Calculated properties

DFT (r2SCAN) run on GaPt2Sr2 (Immm, No. 71) finished: Ga quadrupolar coupling constant CQ (absolute value) = 35.7 MHz, highest pure quadrupole resonance frequency of gallium = 18.3 MHz
r²SCAN+rVV10 run on CuCsPS4 (I4/mcm, No. 140) finished: Cu quadrupolar coupling constant CQ (absolute value) = 13.9 MHz, highest pure quadrupole resonance frequency of copper = 7.04 MHz, EFG Vzz (P) = -0.55 ×10²¹ V/m², electric field gradient asymmetry η at the phosphorus nucleus = 0.00, EFG Vzz (S) = 16.5 ×10²¹ V/m², electric field gradient asymmetry η at the sulfur nucleus = 0.60
DFT (r2SCAN) run on Na2Sc2ZrS6 (C2/m) finished: Sc quadrupolar coupling constant CQ (absolute value) = 2.33 MHz, highest pure quadrupole resonance frequency of scandium = 0.499 MHz, EFG Vzz (Zr) = -1.51 ×10²¹ V/m², electric field gradient asymmetry η at the zirconium nucleus = 0.43, Zr quadrupolar coupling constant CQ (absolute value) = 6.42 MHz, highest pure quadrupole resonance frequency of zirconium = 1.86 MHz
DFT (r2SCAN) run on Pt4Ca2LiSi3 (P-4m2, No. 115) finished: Ca quadrupolar coupling constant CQ (absolute value) = 1.06 MHz, highest pure quadrupole resonance frequency of calcium = 0.205 MHz